crystal	symmetry	functional	result	observed
NbMoO₅Cl	Pm	r²SCAN+rVV10	calculated excess of a free layer's least direct gap over its band gap 0.52 eV; depth of a free layer's highest filled level below the vacuum's 8.44 eV; step in the vacuum level across a free layer 0.37 eV; calculated excess of a free layer's band gap over the crystal's -0.03 eV; net moment of a free layer 0 μB per nm²	-
CsHgOF	Cmc2₁	HSE06	formation energy -1.45 eV/atom	-
MgNi2Ge	Fm-3m	r2SCAN	formation energy -0.24 eV/atom	-
K₂CuMnCl₆	P4/m	r²SCAN+rVV10	magnetic moment 0.40 μB/atom	-
ZrCl₃	R3̄c	r²SCAN+rVV10	formation energy -2.00 eV/atom	ZrCl3 (phase not stated): formation enthalpy = -171 kcal/mol, or -1.85 eV/atom (298 K)
V₃BrCl₅	Cm	HSE06	calculated band gap 3.65 eV	-
BaSrI₄	P4/mmm	r²SCAN+rVV10	density 4.56 g/cm³; energy above competing phases 49 meV/atom; cohesive energy 3.64 eV/atom	-
BeTi₂O₃	P6̄2m	r²SCAN+U	shear modulus 100 GPa; Young's modulus 248 GPa	-
LuAuO₂	P6₃/mmc	DD-r²SCANH with spin-orbit coupling	calculated band gap 3.82 eV	-
BiXeBr3	Fd-3m	r²SCAN+rVV10	formation energy -0.59 eV/atom	-
MnPdAs	F4̄3m	r2SCAN	formation energy -0.40 eV/atom	-
SrRuH₃	Pm3̄m	r2SCAN	mass that the first step gives off as H2 1.58 %	-